Simulation summary

We ran r2SCAN molecular dynamics on the recoil ejection of Si from the surface of bare NiSi(010), in the setting Pnma, whose b is the shortest axis (kick along the outward normal to the Si atom, which has 4 Si-Ni and 1 Si-Si bonds to the surface and lies 0.01 Å below the highest atom, 1.13 nm² cell at 0 K, one trajectory after a recoil of 7.208 eV) and found that its restoring force on Si at 7.75 fs is 1.58 eV/Å, its restoring force on Si at 15.96 fs is 2.32 eV/Å, its restoring force on Si at 23.47 fs is 2.64 eV/Å, its restoring force on Si at 33.77 fs is 2.42 eV/Å, its restoring force on Si at 45.98 fs is 1.78 eV/Å and its restoring force on Si at 60.39 fs is 1.26 eV/Å.